formula & case & theory & largest harmonic vibrational wave number ν̃ [1/cm] \\
\hline
aqueous [Fe(C3H7NO2)(OH)(H2O)4]²⁺ & octahedral, sextet, ligand bound by 1 carboxyl O, protonated at amine N; ligand, in any protonation state: β-alaninate & B3LYP-D4/C-PCM with no outer waters & 3820 \\
[Cr(C₃H₄N₂)(OH)(H₂O)₄]²⁺ dissolved in water & octahedral, quartet, ligand bound by 1 ring N, protonated at ring N; ligand, in any protonation state: pyrazole & B3LYP-D4/C-PCM with no outer waters & 3811 \\
[WO₂(C₄H₄O₆)(OH)]⁻ anion in water & distorted octahedral, singlet, ligand bound by 1 alcohol O and 2 carboxyl O, protonated at alcohol O and carboxyl O; ligand, in any protonation state: L-tartrate & B3LYP-D4/C-PCM with no outer waters & 3786 \\
Zn(CHN₄)(H₂O)₅⁺ (aq) & octahedral, singlet, ligand bound by 1 ring N; ligand, in any protonation state: tetrazolate & B3LYP-D4/C-PCM with no outer waters & 3829 \\